Simulation summary

Ir2AuZn3 (P4/mmm, #123), (110) surface plane, 8.7 Å film by optPBE-vdW => vacuum work function 5.14 eV
Ca3Mg4La (P4/mmm, #123), (110) surface plane, 8.3 Å film by r²SCAN => vacuum work function 3.18 eV